| formula | case | functional | remark | quadrupole coupling C_Q of ¹⁷O [MHz] | field-gradient asymmetry η |
|---|---|---|---|---|---|
| low-density amorphous InGaZnO4 (4.75 g/cm³) | O atom (neighbours Ga at 1.84 Å (which has 4 O), Zn at 1.88 Å (3 O), Ga at 1.98 Å (3 O); 3.1 Å from the defect) at an O vacancy (charge 0; the missing O was bonded to 1 Ga and 2 Zn; nearest metals Ga at 1.5 Å, Zn at 1.7 Å, Zn at 2.8 Å, In at 3.1 Å and Ga at 3.6 Å) | LAK on r²SCAN geometries | such values missed their lab check; a learned potential made the glass | 4.82 | 0.37 |